At the DFT (r2SCAN) level, grossite CA2 (T = 300 K) shows a lattice thermal conductivity of 9.7 W/(m K), an isotopically pure lattice thermal conductivity of 9.7 W/(m K), a lattice thermal conductivity in 100 nm grains of 6.4 W/(m K), a lattice thermal diffusivity of 4.3 mm²/s, an isochoric heat capacity of 2.22 MJ/(m³ K) and a heat capacity weighted anharmonic linewidth percent of frequency of 1.2.
At the DFT (r2SCAN) level, L10 MnGa (T = 600 K) (remark: metallic, and in good metals electrons carry most of the heat; by PBEsol, their part is 37 W/(m K) at 300 K; the lattice part leaves out scattering by electrons, so may be too high) shows a lattice thermal conductivity (a) of 6.6 W/(m K), a lattice thermal conductivity (b) of 6.6 W/(m K) and a lattice thermal conductivity (c) of 6.2 W/(m K).
At the DFT (r2SCAN) level, the barium palladium oxide BaPdO<sub>3</sub> (No. 185) (T = 600 K) shows a lattice thermal conductivity of 5.3 W/(m K), an isotopically pure lattice thermal conductivity of 5.7 W/(m K), a lattice thermal conductivity in 100 nm grains of 4.7 W/(m K), a lattice thermal diffusivity of 2.0 mm²/s, an isochoric heat capacity of 2.58 MJ/(m³ K) and a heat capacity weighted anharmonic linewidth percent of frequency of 3.1.
At the DFT (r2SCAN) level, MgZnSeS (No. 160) (T = 300 K) shows a lattice thermal conductivity (a) of 18 W/(m K), a lattice thermal conductivity (b) of 18 W/(m K) and a lattice thermal conductivity (c) of 14 W/(m K).
At the r²SCAN+rVV10 level, GeAsP (No. 4) (T = 300 K) shows a lattice thermal conductivity of 15 W/(m K), an isotopically pure lattice thermal conductivity of 15 W/(m K), a lattice thermal conductivity in 100 nm grains of 5.7 W/(m K), a lattice thermal diffusivity of 8.9 mm²/s, an isochoric heat capacity of 1.66 MJ/(m³ K) and a heat capacity weighted anharmonic linewidth percent of frequency of 0.51.
According to DFT (r2SCAN), α-copper iodate (T = 300 K) has a lattice thermal conductivity (a) of 1.8 W/(m K), a lattice thermal conductivity (b) of 1.2 W/(m K) and a lattice thermal conductivity (c) of 1.7 W/(m K).
According to DFT (r2SCAN), Dy2OS2 (Pnma) (at 600 K) has a lattice thermal conductivity of 2.2 W/(m K), an isotopically pure lattice thermal conductivity of 2.2 W/(m K), a lattice thermal conductivity in 100 nm grains of 1.7 W/(m K), a lattice thermal diffusivity of 1.1 mm²/s, an isochoric heat capacity of 2.02 MJ/(m³ K) and a heat capacity weighted anharmonic linewidth percent of frequency of 3.4.
According to DFT (r2SCAN), ScOF (scandium oxyfluoride) (No. 14) (T = 300 K) has a lattice thermal conductivity (a) of 6.3 W/(m K), a lattice thermal conductivity (b) of 5.7 W/(m K) and a lattice thermal conductivity (c) of 6.7 W/(m K).
At the r²SCAN+U level, the lithium chromium vanadium oxide Li<sub>2</sub>CrVO<sub>4</sub> (No. 12) (T = 600 K) shows a lattice thermal conductivity (a) of 3.1 W/(m K), a lattice thermal conductivity (b) of 6.4 W/(m K) and a lattice thermal conductivity (c) of 5.5 W/(m K).
At the r²SCAN+U level, the magnesium manganese hafnium oxide Mg<sub>2</sub>MnHfO<sub>6</sub> (No. 146) (T = 600 K) shows a lattice thermal conductivity of 4.4 W/(m K), an isotopically pure lattice thermal conductivity of 4.5 W/(m K), a lattice thermal conductivity in 100 nm grains of 3.2 W/(m K), a lattice thermal diffusivity of 1.2 mm²/s, an isochoric heat capacity of 3.66 MJ/(m³ K) and a heat capacity weighted anharmonic linewidth percent of frequency of 3.0.
According to DFT (r2SCAN), CaCN<sub>2</sub> (calcium cyanamide) (No. 166) (T = 300 K) has a lattice thermal conductivity of 16 W/(m K), an isotopically pure lattice thermal conductivity of 16 W/(m K), a lattice thermal conductivity in 100 nm grains of 12 W/(m K), a lattice thermal diffusivity of 8.1 mm²/s, an isochoric heat capacity of 1.94 MJ/(m³ K) and a heat capacity weighted anharmonic linewidth percent of frequency of 1.3.
According to DFT (r2SCAN), the cadmium platinum oxide CdPt<sub>3</sub>O<sub>6</sub> (No. 65) (T = 600 K) has a lattice thermal conductivity of 18 W/(m K), an isotopically pure lattice thermal conductivity of 18 W/(m K), a lattice thermal conductivity in 100 nm grains of 10 W/(m K), a lattice thermal diffusivity of 5.6 mm²/s, an isochoric heat capacity of 3.24 MJ/(m³ K) and a heat capacity weighted anharmonic linewidth percent of frequency of 1.1.